First-principles data

Formula & Space group & Functional & D(E_F) [per eV per atom] \\
\hline
Ir3Si2 & P-3m1 & r2SCAN & 0.20 \\
Hf2Sb & I4/mmm & r2SCAN & 0.49 \\
Ba2PdGe & Amm2 & r2SCAN & 0.40 \\
SrHfP2 & R3m & r2SCAN & 0.11 \\
Sc5Co4Ru & P4/mmm & r2SCAN & 0.32 \\
Ca4RuZn & C2/c & r2SCAN & 0.71 \\
Ag6GaAl5 & C2/m & r2SCAN & 0.29 \\
Ba2Zn3Sn & Fmmm & r2SCAN & 0.43 \\